DFT results

- gaseous BMe2(hfac), name: (hexafluoroacetylacetonato)dimethylborane: ωB97M-V//ωB97X-D3(BJ) C 2p contribution to the orbital occupied by the extra electron at the optimized anion geometry 65 %, O 2p contribution to the orbital occupied by the extra electron at the optimized anion geometry 26 %, F 2p contribution to the orbital occupied by the extra electron at the optimized anion geometry 5 %, root-mean-square (RMS) radius of the orbital occupied by the extra electron in the geometry-optimized anion 1.9 angstrom